Calculated properties

SrPtSi [P213], (100) surface, ending in Si over Sr / DFT-r2SCAN / outer atoms move out from slab middle (Si) -0.06 Å
Y2SiSe [#141], (101) surface plane, terminated by YSe over YSi / DFT-r2SCAN / outer atoms move out from slab middle (Y) -0.20 Å / outer atoms move out from slab middle (Se) 0.10 Å
NiGeO3 [#148], (10-14) surface plane, terminated by O over 2 O / r2SCAN+U / outer atoms move out from slab middle (O) -0.05 Å
LaNi2AsN [#63], (100) surface plane, terminated by LaNi2AsN over LaNi2AsN / DFT-r2SCAN / outer atoms move out from slab middle (Ni) -0.22 Å / outer atoms move out from slab middle (As) 0.18 Å / outer atoms move out from slab middle (La) -0.13 Å / outer atoms move out from slab middle (N) -0.15 Å
TlCuSe [P4/nmm], (100) surface, ending in TlCuSe over TlCuSe / r2SCAN+rVV10 / outer atoms move out from slab middle (Tl) 0.33 Å / outer atoms move out from slab middle (Cu) -0.67 Å / outer atoms move out from slab middle (Se) 0.14 Å
CsCoCl3·2H2O [#54], (100) surface plane, terminated by half a plane of CsCl over H / r2SCAN+U / outer atoms move out from slab middle (Cs) -0.25 Å / outer atoms move out from slab middle (Cl) -0.09 Å
Ba4HfRu3O12 (barium hafnium ruthenium oxide) [#166], (01-12) surface plane, terminated by BaO over BaO2 / DFT-r2SCAN / outer atoms move out from slab middle (O) -0.13 Å / outer atoms move out from slab middle (Ba) -0.18 Å
CuMoF6 (copper molybdenum fluoride) [#2], (011) surface plane, terminated by half a plane of Cu over F / r2SCAN+U / outer atoms move out from slab middle (Cu) -1.22 Å
ErCo2B2 [I4/mmm], (103) surface, ending in Co over B / DFT-r2SCAN / outer atoms move out from slab middle (Co) -0.18 Å
YbZn2As2 [P-3m1], (0001) surface, ending in Zn over As / DFT-r2SCAN / outer atoms move out from slab middle (Zn) -0.28 Å
PrCuSb2 (praseodymium copper antimonide) [#129], (101) surface plane, terminated by Sb over CuSb / DFT-r2SCAN / outer atoms move out from slab middle (Sb) -0.02 Å
sarabauite CaSb10O10S6, (10-1) surface plane, terminated by Sb over S / DFT-r2SCAN / outer atoms move out from slab middle (Sb) -0.41 Å